ScN (Fm-3m), in shear on (110) along [1-10], other stresses relaxed by r2SCAN (remark: past the first instability in r2SCAN) -> relative volume change at 7% shear strain 0.8 %, relative volume change at 10.5% shear strain 1.7 %, relative volume change at 14% shear strain 3.0 %, relative volume change at 17.5% shear strain 4.6 %, relative volume change at 21% shear strain 6.4 %, relative volume change at 24.5% shear strain 8.4 %
HfSi2 (Cmcm), C49 structure, axes c < a < b, in shear on (100) along [001], other stresses relaxed by r2SCAN (remark: past the first instability in r2SCAN) -> relative volume change at 14% shear strain 2.7 %, relative volume change at 17.5% shear strain 3.9 %, relative volume change at 21% shear strain 5.3 %, relative volume change at 24.5% shear strain 6.8 %, relative volume change at 28% shear strain 8.4 %
Ni2Al3 (P-3m1), D513 structure, in tension along [0001], other stresses relaxed by r2SCAN -> volume strain ε_V in tension at ε = 15% 8.5 %, volume strain ε_V in tension at ε = 17.5% 9.8 %, volume strain ε_V in tension at ε = 20% 11.3 %, volume strain ε_V in tension at ε = 22.5% 12.7 %, volume strain ε_V in tension at ε = 25% 14.0 %
Mo (Im-3m), ordered alloy with Ag on 1 of 16 Mo sites, neutral Mo15Ag cell of symmetry Pm-3m, in tension along [100], other stresses relaxed by r2SCAN -> volume strain ε_V in tension at ε = 1% 0.4 %, volume strain ε_V in tension at ε = 2.5% 1.0 %, volume strain ε_V in tension at ε = 5% 2.0 %, volume strain ε_V in tension at ε = 7.5% 3.0 %, volume strain ε_V in tension at ε = 10% 3.7 %, volume strain ε_V in tension at ε = 11.2% 4.0 %